Calculated properties

Within HSE06, Sn on Si's site next to interstitial N in diamond cubic Si (Fd-3m) (charge 0, spin 1/2, about Cs symmetry, nucleus: Si with 4 Si at 2.33 to 2.36 Å, 3.75 Å from the atom with the most spin, mean of 2 alike) (remark: sensitive to the k-mesh; the isotropic part lacks core polarization) is found to have a ²⁹Si Fermi contact term of -23.6 MHz and a ²⁹Si anisotropic hyperfine parameter b (with A∥ = a + 2b) of -3.17 MHz.